Simulation summary

DFT (PBE) run on W6MoN7 (space group P-6m2), +1% biaxial strain in the (11-20) plane finished: DOS near EF (about ±0.4 eV) = 0.523 states/eV per atom
DFT-LDA run on ordered Hf0.125Ti0.875N (space group P2/m), -1% biaxial strain in the (100) plane finished: DOS near EF (about ±0.4 eV) = 0.375 states/eV per atom, strain-induced change in total energy = 3.962 meV/atom, average in-plane stress (tensile positive) = -6.793 GPa
DFT-LDA run on Sr3NbRu2O9 (space group Cmmm) finished: DOS near EF (about ±0.4 eV) = 0.471 states/eV per atom, spin polarisation in the vicinity of the Fermi level = -12.42 %, highest spin moment of any atom = 0.455 μ_B
AM05 run on W2RuIrO8 (space group Cmm2) (remark: doubtful) finished: DOS near EF (about ±0.4 eV) = 0.345 states/eV per atom
r2SCAN meta-GGA run on Ti2RhAl3 (space group Pmm2) finished: DOS near EF (about ±0.4 eV) = 0.699 states/eV per atom
r2SCAN meta-GGA run on Ta4AlTe4Se4 (space group F-43m) (remark: doubtful: the average over energy may be far from the value at the Fermi level itself, and can even change the other way) finished: DOS near EF (about ±0.4 eV) = 0.589 states/eV per atom
DFT (PBE) run on BaNi2PAs (space group P4mm), spins alternating (110) planes (remark: doubtful) finished: DOS near EF (about ±0.4 eV) = 0.709 states/eV per atom
PW91 run on Ir3Co (space group Cmmm) finished: DOS near EF (about ±0.4 eV) = 1.165 states/eV per atom, highest spin moment of any atom = 1.320 μ_B
LDA (VWN) run on Cr2CN (space group P4/mmm) finished: DOS near EF (about ±0.4 eV) = 0.939 states/eV per atom, highest spin moment of any atom = 1.713 μ_B
DFT (PBEsol) run on AuCu5Sn6 (space group P-3m1), +1.5% biaxial strain in the (10-10) plane finished: DOS near EF (about ±0.4 eV) = 0.330 states/eV per atom, strain-induced change in total energy = 2.977 meV/atom, average in-plane stress (tensile positive) = 1.859 GPa
DFT (PBEsol) run on PtAs (space group P63/mmc) finished: DOS near EF (about ±0.4 eV) = 0.496 states/eV per atom, maximum phonon frequency at Γ (simulation cell) = 225.8 cm⁻¹
DFT (PBE) run on WVO4 (space group Cmmm), spins ferromagnetic finished: DOS near EF (about ±0.4 eV) = 0.477 states/eV per atom, spin polarisation in the vicinity of the Fermi level = 49.82 %, G_Hill = 111.7 GPa, VRH Young's modulus = 285.9 GPa, highest spin moment of any atom = 1.362 μ_B
DFT (PBE) run on TiVNbCo9 (space group P4mm) finished: DOS near EF (about ±0.4 eV) = 1.167 states/eV per atom
DFT (PBEsol) run on FeSb (space group Cmcm) finished: DOS near EF (about ±0.4 eV) = 0.836 states/eV per atom, highest spin moment of any atom = 1.440 μ_B
DFT (PBE) run on Nb2CN (space group C2/m), +4.5% uniaxial strain along [100], other dimensions held finished: DOS near EF (about ±0.4 eV) = 0.368 states/eV per atom, strain-induced change in total energy = 31.81 meV/atom, axial stress under uniaxial loading (tensile positive) = 18.55 GPa
r2SCAN meta-GGA run on Pt4Ni2CuAgAl8 (space group Imm2), +3% biaxial strain in the (001) plane, other dimensions held finished: DOS near EF (about ±0.4 eV) = 0.286 states/eV per atom
revPBE run on TiMn2 (space group P63/mmc) finished: DOS near EF (about ±0.4 eV) = 1.323 states/eV per atom
DFT (PBEsol) run on HfWN2 (space group P-6) finished: DOS near EF (about ±0.4 eV) = 0.159 states/eV per atom
DFT (PBE) run on Ga3O4 (space group Fd-3m), +1.6% uniaxial strain along [001] finished: DOS near EF (about ±0.4 eV) = 0.205 states/eV per atom, strain-induced change in total energy = 1.057 meV/atom, axial stress under uniaxial loading (tensile positive) = 1.858 GPa
DFT (PBEsol) run on NbWCr2N2 (space group P4/nmm), +1.5% biaxial strain in the (100) plane finished: DOS near EF (about ±0.4 eV) = 0.446 states/eV per atom, strain-induced change in total energy = 8.338 meV/atom, average in-plane stress (tensile positive) = 7.951 GPa
r2SCAN meta-GGA run on Sn2Si4C5Ge (space group Pm) finished: DOS near EF (about ±0.4 eV) = 0.077 states/eV per atom
revPBE run on V2TaMoP4 (space group P-6m2) finished: DOS near EF (about ±0.4 eV) = 0.416 states/eV per atom
DFT (PBE) run on Li13Sn5 (space group P-3m1), -0.8% uniaxial strain along [1-100] finished: DOS near EF (about ±0.4 eV) = 0.183 states/eV per atom
DFT (PBE) run on PdNi5 (space group R32), spins alternating (10-10) planes (remark: doubtful: the average over energy may be far from the value at the Fermi level itself, and can even change the other way) finished: DOS near EF (about ±0.4 eV) = 2.147 states/eV per atom
GFN1-xTB (tight binding) run on WNb3Se7Te (space group P3m1), -0.75% biaxial strain in the (0001) plane finished: DOS near EF (about ±0.4 eV) = 0.843 states/eV per atom, strain-induced change in total energy = 0.469 meV/atom, average in-plane stress (tensile positive) = -0.779 GPa
r2SCAN meta-GGA run on LaPbAlNbO6 (space group P4/nmm) finished: DOS near EF (about ±0.4 eV) = 0.248 states/eV per atom, E − E(F-43m ordering) = -23.37 meV/atom
MS2 run on cubic Ti2C finished: DOS near EF (about ±0.4 eV) = 0.521 states/eV per atom
DFT (PBEsol) run on TaC (space group P63mc) finished: DOS near EF (about ±0.4 eV) = 0.383 states/eV per atom
DFT (PBEsol) run on In3Ga3N4As2 (space group P3m1) finished: DOS near EF (about ±0.4 eV) = 0.080 states/eV per atom
DFT-LDA run on ZrNi4As2 (space group P42/mnm), +2% biaxial strain in the (001) plane, other dimensions held finished: DOS near EF (about ±0.4 eV) = 0.775 states/eV per atom
DFT (PBE) run on NbSi5C6 (space group P3m1) finished: DOS near EF (about ±0.4 eV) = 0.227 states/eV per atom
DFT-LDA run on CsMo2O6 (space group Fd-3m) finished: DOS near EF (about ±0.4 eV) = 0.507 states/eV per atom, highest spin moment of any atom = 0.000 μ_B